Simulation summary

We ran r²SCAN+rVV10//rev-vdW-DF2 on the reaction Ru(PhEt)(chd)* → Ru(PhEt)* + chd* on Ru(0001) precovered with 10.1 H per nm² (1.59 nm² cell, PhEt: ethylbenzene, chd: 1,3-cyclohexadiene) (remark: the same calculation in rev-vdW-DF2 missed its lab check on clean surfaces' barriers; the search may have missed a lower arrangement of the layer; the clean surface's value is doubtful; only an estimate, as no saddle converged; it binds differently on the clean surface) and found that its E$_{TS}$(covered) − E$_{TS}$(clean), both relative to the gas phase is 2.53 eV. When MoO$_{2}$I* → MoOI* + O* on Mo(110) with 6.2 × 10¹⁴ O atoms/cm² present beforehand (1.12 nm² surface supercell) is calculated with RPBE//rev-vdW-DF2 (remark: the layer rearranges into a higher form than its reference, and a lower one may exist; the clean surface's value is doubtful), the E$_{TS}$(covered) − E$_{TS}$(clean), both relative to the gas phase is 1.72 eV. We ran optB88-vdW//rev-vdW-DF2 on the reaction Rh(C2H4)2(Cp)* → Rh(cyclo[CCHCHCHCH])(C2H4)2* + H* on Rh(111) precovered with 5.7 NH per nm² (1.57 nm² cell) (remark: the same calculation in rev-vdW-DF2 missed its lab check on clean surfaces' barriers; it binds differently on the clean surface) and found that its E$_{TS}$(covered) − E$_{TS}$(clean), both relative to the gas phase is 0.73 eV.